Calculated properties

[DFT-r2SCAN] HfMg₂Ni₉ (R3̄m): Hf 5d electron count per atom (filled states) = 3.1, centroid of the occupied Hf 5d PDOS (E_F = 0) = -3.00 eV, Ni 3d electron count per atom (filled states) = 8.9, centroid of the occupied Ni 3d PDOS (E_F = 0) = -2.10 eV
[DFT-r2SCAN] Au₆CaY (C2/m): Y 4d electron count per atom (filled states) = 2.2, centroid of the occupied Y 4d PDOS (E_F = 0) = -3.33 eV, Au 5d electron count per atom (filled states) = 9.7, centroid of the occupied Au 5d PDOS (E_F = 0) = -4.50 eV
[DFT-r2SCAN] Ba2MgZn3In4 (P-4m2): In 5p electron count per atom (filled states) = 3.0, centroid of the occupied In 5p PDOS (E_F = 0) = -1.93 eV
[DFT-r2SCAN] Ba₃InPt₂ (P2₁/c): In 5p electron count per atom (filled states) = 2.7, centroid of the occupied In 5p PDOS (E_F = 0) = -2.03 eV
[DFT-r2SCAN] AgCa₂MgN (P4/mmm): Ag 4d electron count per atom (filled states) = 9.9, centroid of the occupied Ag 4d PDOS (E_F = 0) = -5.02 eV, N 2p electron count per atom (filled states) = 4.9, centroid of the occupied N 2p PDOS (E_F = 0) = -2.73 eV
[DFT-r2SCAN] Pd₇Te₃ (C2/m): Pd 4d electron count per atom (filled states) = 9.3, centroid of the occupied Pd 4d PDOS (E_F = 0) = -2.71 eV, Te 5s electron count per atom (filled states) = 1.8, centroid of the occupied Te 5s PDOS (E_F = 0) = -12.20 eV, Te 5p electron count per atom (filled states) = 4.0, centroid of the occupied Te 5p PDOS (E_F = 0) = -4.67 eV
[r²SCAN+rVV10] C12H11N3O3 (P-1): N 2p electron count per atom (filled states) = 3.2, DOS-weighted average of E − E_VBM over occupied N 2p states = -4.52 eV
[r²SCAN+rVV10] C3H6P2O3 (Pmn21): O 2p electron count per atom (filled states) = 4.7, DOS-weighted average of E − E_VBM over occupied O 2p states = -4.04 eV
[DFT-r2SCAN] Fe₂Sn₄Y₃ (P1̄): Sn 5p electron count per atom (filled states) = 3.0, centroid of the occupied Sn 5p PDOS (E_F = 0) = -2.72 eV
[r²SCAN+rVV10] K2Sr2USe6 (C2/m): K 3p electron count per atom (filled states) = 6.0, DOS-weighted average of E − E_VBM over occupied K 3p states = -13.07 eV, U 6d electron count per atom (filled states) = 2.9, U 5f electron count per atom (filled states) = 2.8, DOS-weighted average of E − E_VBM over occupied U 5f states = -0.90 eV, Se 4p electron count per atom (filled states) = 4.8
[DFT-r2SCAN] Al₃CuHf₂ (Cm): Hf 5d electron count per atom (filled states) = 3.2, centroid of the occupied Hf 5d PDOS (E_F = 0) = -2.23 eV, Cu 3d electron count per atom (filled states) = 9.7, centroid of the occupied Cu 3d PDOS (E_F = 0) = -3.65 eV, Al 3p electron count per atom (filled states) = 2.4, centroid of the occupied Al 3p PDOS (E_F = 0) = -3.30 eV
[DFT-r2SCAN] Sc4Pt3 (R-3m): Sc 3d electron count per atom (filled states) = 1.8, centroid of the occupied Sc 3d PDOS (E_F = 0) = -2.71 eV, Pt 5d electron count per atom (filled states) = 9.0, centroid of the occupied Pt 5d PDOS (E_F = 0) = -4.14 eV